Calculated properties

Compound	Symmetry	Case	experimental value	Functional	Remark	Total (electronic + ionic) dielectric constant
MgGa2HfO6	R3	-	-	DFT (PBEsol)	-	16
Sr2Nb2O7	C2/m	-	Sr2Nb2O7 (Cmc21): static permittivity = 42 (at 100 kHz)	DFT (PBEsol)	-	12
K3F2Br	Immm, no. 71	[100] axis strained uniaxially by +1.5%	-	SG4	-	6
ordered Sc0.8Ga0.2N	Immm, no. 71	-	-	DFT (PBEsol)	doubtful	69
KO2Cl	Cmcm, no. 63	-	-	DFT (r2SCAN)	-	6
Sn2OFBr	Cmme, no. 67	shear strain of +5.4% between the [010] and [001] directions	-	DFT (r2SCAN)	-	39
ZrSe2	I-42d, no. 122	-	-	DFT (PBEsol)	-	10
Rb3CdH5	I4/mcm	+0.8% biaxial strain in the (001) plane	-	DFT (PBEsol)	-	9
K2MgBrClI2	Immm	-	-	DFT-LDA	-	9
Al2TeSe4	I4/m, no. 87	[110] axis strained uniaxially by -2%	-	DFT (PBEsol)	-	17
Li2AcAlSe3S	Cm, no. 8	-	-	DFT (r2SCAN)	-	13
Sr3Al2As4	C2/c, no. 15	-	-	DFT (r2SCAN)	-	16
Li2TiF6	P-31m, no. 162	-	-	DFT (r2SCAN)	-	10
Sc2Hf2O5Se2	I4/mmm, no. 139	-	-	DFT (PBEsol)	doubtful	24
CsAgO2	C2/c, no. 15	-	-	DFT (PBEsol)	-	7
GaAl2PAs2	I-4m2, no. 119	-	-	DFT (PBEsol)	-	12